Simulation summary

[DFT-PBE] Cd2ZnTe3 (P3m1): lattice constant a = 4.578 Å, lattice constant c = 11.26 Å
[DFT-PBEsol] YNi5 (P6/mmm), Hf substituting for Y, 1 in 6: lattice constant a = 4.781 Å, lattice constant c = 3.900 Å, mean distance from the doped site to its 18 nearest neighbours = 2.935 Å, change in volume per atom = -1.042 %
[PBE+D3(BJ)] monoclinic MoW₂S₃Se₃ (Cm, monoclinic): lattice constant a = 16.70 Å, lattice constant b = 3.221 Å, lattice constant c = 6.494 Å, density = 7.933 g/cm³, mean distance to the nearest neighbour = 2.442 Å, β of the conventional cell = 107.2 °
[PBE+D3(BJ)] monoclinic ordered PtS₀.₅Se₁.₅ (Pm, monoclinic): lattice constant a = 4.790 Å, lattice constant b = 3.723 Å, lattice constant c = 6.447 Å
[DFT-PBEsol] MgZnO2 (P3m1), Ag substituting for Zn (site 1 of 2), 1 in 8: lattice constant a = 3.271 Å, lattice constant c = 10.41 Å, mean distance from the doped site to its 4 nearest neighbours = 2.188 Å, change in volume per atom = 1.642 %
[PBE+D3(BJ)] W3MoS4Se4 (Cm), Cl substituting for Se (site 4 of 4), 25% Cl: lattice constant a = 25.75 Å, lattice constant b = 3.191 Å, lattice constant c = 5.513 Å, mean distance from the doped site to its 3 nearest neighbours = 2.544 Å, change in volume per atom = -1.039 %
[PBE+D3(BJ)] trigonal MoNbS₃Se (P3m1, trigonal), Br-on-S substitution (site 3 of 3), site fraction 1/12: lattice constant a = 3.258 Å, lattice constant c = 12.28 Å, mean distance from the doped site to its 3 nearest neighbours = 2.650 Å, change in volume per atom = 1.437 %
[r2SCAN+D3(BJ)] MoSTe (R3m): lattice constant a = 3.350 Å, lattice constant c = 19.52 Å, density = 6.711 g/cm³, mean distance to the nearest neighbour = 2.519 Å, mean spacing of the layers = 6.507 Å